- Ba3Ga5 in P63/mmc, La substituting for Ba (18-fold site), 1 in 12: DFT (PBEsol) substitution energy E_sub 0.65 eV
- BaLaO in P4/nmm, substitutional C impurity at the O site, 1 in 8: SevenNet-0 (machine-learned potential) (remark: doubtful: it relaxed to a cell whose proportions differ from the given one's by over 8%) substitution energy E_sub 6.68 eV
- LaNiAuSn₂ in Cmme, substitutional Bi impurity at the Sn site (5-fold site), 1 in 12: r2SCAN meta-GGA substitution energy E_sub 0.40 eV
- C15 LaRh₂, substitutional Au impurity at the Rh site, 1 in 16: DFT (PBEsol) substitution energy E_sub -0.15 eV
- La2FeSnO6 in R-3, Zr substituting for La, 1 in 6: r2SCAN meta-GGA (remark: not the ground state) substitution energy E_sub 1.29 eV
- stannite-type Cu₂CdSnSe₄, substitutional Mn impurity at the Sn site, 1 in 4: TM (remark: doubtful: it includes the strain energy of another functional's geometry) substitution energy E_sub 0.48 eV
- C40 CrSi2 in P6222, Nb substituting for Si, 1 in 18: r2SCAN+SOC (remark: doubtful: it includes the strain energy of another functional's geometry) substitution energy E_sub 2.30 eV
- Na2PtTe2 in Cmc21, P substituting for Te (5-fold site), 1 in 12: r2SCAN+rVV10 (remark: doubtful: it includes the strain energy of another functional's geometry) substitution energy E_sub 1.10 eV